crystal & symmetry & system & functional & remark & integrated p spin density inside the atomic PAW sphere [electrons] \\
\hline
wurtzite gallium nitride & P6_3mc & (Fe_Ga + N_i) complex, charge +2, spin 2, about C1 symmetry, nucleus: N with 1 Fe at 1.93 Å and 3 Ga at 1.96 Å, 1.93 Å from the atom with the most spin & HSE & may be spin-contaminated & 0.114 \\
monoclinic hafnia & P2_1/c & (Ba_Hf + Nb_Hf) complex, charge 0, spin 1/2, about C1 symmetry, nucleus: O with 3 Hf at 2.05 to 2.12 Å, 2.66 Å from the atom with the most spin & HSE & this charge is never the stable one & 0.019 \\
HZO (HfZrO4) & Pc & (La_Zr + Sr_Hf) complex, polar orthorhombic phase, Hf and Zr in alternate (001) planes, charge 0, spin 1/2, about C1 symmetry, nucleus: O with 1 Zr at 2.03 Å, 1 Hf at 2.07 Å, 1 O at 2.26 Å and 1 La at 2.59 Å, 2.26 Å from the atom with the most spin & HSE & the defect's images may have set the spin's place & 0.367 \\
monoclinic ZrO2 & P21/c & Al on Zr's site next to C on O's site, charge 0, spin 1/2, on the O site with 3 Zr at a mean 2.09 Å, about C1 symmetry, nucleus: O with 3 Zr at 2.03 to 2.17 Å, 2.98 Å from the atom with the most spin & HSE & this charge is never the stable one & 0.011 \\
sinoite (disilicon dinitride oxide) & - & Bi_Si defect, charge -2, spin 1/2, about C1 symmetry, nucleus: O with 2 Si at 1.61 to 1.66 Å, 5.27 Å from the atom with the most spin & HSE & this charge is never the stable one & 0.005 \\
alpha-aluminum oxide & - & (Ga_Al + O_i) complex, charge +1, spin 1/2, about C1 symmetry, nucleus: O with 3 Al at 1.87 to 2.01 Å and 1 Ga at 2.06 Å, 3.39 Å from the atom with the most spin & HSE & - & 0.026 \\
cubic yttria & - & (H_i + H_i) complex, charge +1, spin 1/2, about C1 symmetry, nucleus: O with 4 Y at 2.26 to 2.32 Å and 1 H at 2.43 Å, 2.43 Å from the atom with the most spin & HSE & this charge is never the stable one & 0.060 \\
β-Ga2O3 & C2/m & Li on Ga's site next to Ti on Ga's site, charge +1, spin 1, on the Ga site with 4 O at a mean 1.84 Å and the Ga site with 6 O at a mean 2.00 Å, about C1 symmetry, nucleus: O with 2 Ga at 1.89 to 2.01 Å and 1 Li at 1.95 Å, 3.06 Å from the atom with the most spin & HSE & - & 0.651 \\
hexagonal lanthana & - & (Si_La + Vac_O) complex, charge +2, spin 1/2, on the O site with 6 La at a mean 2.73 Å, about Cs symmetry, nucleus: O with 1 Si at 1.65 Å and 3 La at 2.65 to 2.84 Å, 5.35 Å from the atom with the most spin, mean of 2 alike & HSE & - & 0.005 \\
wurtzite AlN & P63mc & B on Al's site next to Ca on Al's site, charge 0, spin 1/2, about Cs symmetry, nucleus: N with 1 B at 1.44 Å, 2 Al at 1.89 Å and 1 Ca at 2.25 Å, 3.36 Å from the atom with the most spin & HSE & - & 0.017 \\
rutile TiO2 & P42/mnm & Mo on Ti's site, charge +1, spin 1/2, about Cs symmetry, nucleus: O with 1 Mo at 1.79 Å and 2 Ti at 2.15 Å, 1.79 Å from the atom with the most spin & HSE & its structure isn't quite that of the measured centre & -0.031 \\
HfSiO4 & I41/amd & P on Si's site next to Ti on Hf's site, charge -1, spin 1, about Cs symmetry, nucleus: O with 1 Si at 1.60 Å, 1 Hf at 2.16 Å and 1 Ti at 2.19 Å, 2.19 Å from the atom with the most spin, mean of 2 alike & HSE & - & -0.001 \\
rocksalt magnesium oxide & - & (Sc_Mg + Vac_Mg) complex, charge +1, spin 1, about C2v symmetry, nucleus: O with 5 Mg at 2.04 to 2.08 Å, 3.04 Å from the atom with the most spin, mean of 2 alike & HSE & HSE06, which gave the structure, may spread the hole too far & 0.098 \\
BN & F-43m & Be on B's site next to C on N's site, charge -1, spin 1/2, about C3v symmetry, nucleus: Be with 3 N at 1.63 Å and 1 C at 1.82 Å, part of the defect, 1.82 Å from the atom with the most spin & HSE & - & 0.092 \\
alpha-quartz silica & P3_221 & (Zr_Si + Zr_Si) complex, charge -1, spin 1/2, about C1 symmetry, nucleus: O with 1 Si at 1.58 Å and 1 Zr at 1.97 Å, 3.69 Å from the atom with the most spin & HSE & a lower, rearranged state exists & 0.013 \\
cubic indium(III) oxide & - & Ir_In defect, charge +2, spin 1, on the In site with 6 O at a mean 2.18 Å, about Ci symmetry, nucleus: O with 4 In at 2.10 to 2.28 Å, 4.01 Å from the atom with the most spin, mean of 2 alike & HSE & - & 0.023 \\
rutile germania & P4_2/mnm & Fe_Ge defect, charge -1, spin 5/2, about D2h symmetry, nucleus: O with 2 Ge at 1.83 Å and 1 Fe at 1.99 Å, 1.99 Å from the atom with the most spin, mean of 2 alike & HSE & - & 0.062 \\